formula	space group	method	real part of the dielectric function at 633 nm	imaginary permittivity ε″ at 633 nm
Sc2AlGe2	Immm	r²SCAN	2.4	19
AuY2O4	I4/mmm	r²SCAN	0.89	0.24
Ir3Si2	P-3m1	r²SCAN	5.0	14
CaMg6In2	P4/mmm	r²SCAN	-24	19
MoNb4Sb4	I4/m	r²SCAN	4.3	20
Pt6NbLi	P4/mmm	r²SCAN	7.0	34
CuSr	P63/mmc	r²SCAN+rVV10	-9.7	6.9
Ga3Sr3Si	C2/m	r²SCAN	1.7	15
Ni3InAs	Pmmn	r²SCAN	-1.9	14
HfTiAl2	P4/mmm	r²SCAN	-0.36	17
Sn2Pt2Ba	P4/nmm	r²SCAN	-11	14
AuPt9Hf2	P4/mmm	r²SCAN	9.5	36
AgRuSc2	Fm-3m	r²SCAN	-2.1	14
AuCu2Rh	P4/mmm	r²SCAN	-10	20
MnNbTaB4	Imm2	r²SCAN	1.3	22
Pd3Sc2Sr	P4/mmm	r²SCAN	-6.0	9.1
Mn4Cu3AgO12	Im-3	r²SCAN+U	8.9	4.5
PdLa6Se5	C2/m	r²SCAN+rVV10	-0.60	2.9
Ni2CoV	P4/mmm	r²SCAN	-5.6	45
Mg3Ba	Cmcm	r²SCAN	-15	18
In6Mg6La	Immm	r²SCAN	-18	29
CsCl-type PdCa	-	r²SCAN	-11	7.4
Nb2RhTe6	C2/m	r²SCAN+rVV10	5.4	11
TaW3	Cmcm	r²SCAN	-4.5	22
Co2Sb3Te	Pm	r²SCAN	18	22
In2MoTi3	Cmmm	r²SCAN	11	28
Ti2TeS2	P21/m	r²SCAN	4.1	8.7
AlIr2ScLa	I-4m2	r²SCAN	7.7	17
InSbSe2	R-3m	r²SCAN+rVV10	-17	38
ZnRh2Ba	R3m	r²SCAN	-0.67	17
Ga2Nb	Pnma	r²SCAN	12	22
AlGa2Y	P4/mmm	r²SCAN	-7.4	41